Within RPBE//rev-vdW-DF2, CH₃OH* → CH₃* + OH* on N(CH₃)₂-precovered Mo(321) (3.6 N(CH₃)₂/nm²) (slab area 1.11 × 10⁻¹⁴ cm² per cell) (remark: the reactant is unbound in this method, so this means little) is found to have a forward barrier Ea,fwd, referenced to the adsorbed reactant of 0.88 eV.
Within rev-vdW-DF2, the reaction Hf(CH3OH)(MeCp)2N* → Hf(MeCp)2N* + CH3OH* on Hf/N-terminated HfN(100) (remark: this method missed its lab check) is found to have a forward barrier Ea,fwd, referenced to the adsorbed reactant of 0.07 eV.
Within r²SCAN+rVV10//rev-vdW-DF2, the cleavage of adsorbed RuCl₄ to adsorbed RuCl₃ plus adsorbed Cl on Ru/Si-terminated CsCl-type RuSi(110) precovered to 7.2 CH₃ per nm² (slab area 0.97 × 10⁻¹⁴ cm² per cell) (remark: the same calculation in rev-vdW-DF2 missed its lab check on clean surfaces' barriers; the surface itself rearranges; the layer rearranges into a higher form than its reference, and a lower one may exist; the saddle has no imaginary mode on a rigid slab; may be bound too weakly, as this method favours another spin) is found to have a forward barrier Ea,fwd, referenced to the adsorbed reactant of 0.89 eV.
Within r²SCAN+rVV10//rev-vdW-DF2, the dissociation of adsorbed CH₃CH(CH₃)OH into adsorbed CH₃CH(CH₃)O and H on Cl-precovered Ir(111) (7.8 Cl atoms per nm²) (slab area 1.03 × 10⁻¹⁴ cm² per cell) (remark: the same calculation in rev-vdW-DF2 missed its lab check on clean surfaces' barriers; the layer rearranges into a higher form than its reference, and a lower one may exist; the barrier may be too high, as the path starts above the reactants' lowest state; the search may have missed a lower arrangement of the layer) is found to have a forward barrier Ea,fwd, referenced to the adsorbed reactant of 1.49 eV.
the elementary step Si₂Cl₆(ads) → SiCl₂SiCl₃(ads) + Cl(ads) on NiSi(111) terminated by both Ni and Si, at a 1-dimethylamino-2-propoxide precoverage of 1.9 nm⁻² (1.54 nm² cell, dmap: 1-dimethylamino-2-propoxide) was studied in optB88-vdW//rev-vdW-DF2 (remark: the same calculation in rev-vdW-DF2 missed its lab check on clean surfaces' barriers; the layer has a lower arrangement that the search missed; the saddle is mainly another motion than the bond's breaking), where its forward barrier Ea,fwd, referenced to the adsorbed reactant equals 0.35 eV and its apparent activation energy relative to the gas-phase reactant equals -0.45 eV.
Within RPBE//rev-vdW-DF2, the reaction IrCl(CO)3* → IrCl(CO)2* + CO* on Si-terminated IrSi(011) (axes b < a < c) precovered with 7.6 CH3 per nm² (slab area 1.57 × 10⁻¹⁴ cm² per cell) (remark: an adsorbed state may be short-lived; the layer rearranges into a higher form than its reference, and a lower one may exist; the reactant is unbound in this method, so this means little) is found to have a forward barrier Ea,fwd, referenced to the adsorbed reactant of 2.73 eV.
Within rev-vdW-DF2, the reaction HCl* → Cl* + H* on Ni-terminated δ-Ni2Si(100) (axes b < a < c) precovered with 2.9 PF3 per nm² (slab area 1.05 × 10⁻¹⁴ cm² per cell) (remark: this method missed its lab check on clean surfaces' barriers) is found to have a forward barrier Ea,fwd, referenced to the adsorbed reactant of 0.08 eV and a reverse activation barrier from the separately adsorbed products of 1.09 eV.
the reaction Ru(acac)2(CO)2* → Ru(acac)(CO)2* + acac* on Ru(0001) precovered with 3.8 NH per nm² (1.59 nm² cell, acac: acetylacetonate) was studied in optB88-vdW//rev-vdW-DF2 (remark: the same calculation in rev-vdW-DF2 missed its lab check on clean surfaces' barriers; DFT didn't follow the whole path), where its forward barrier Ea,fwd, referenced to the adsorbed reactant equals 0.75 eV.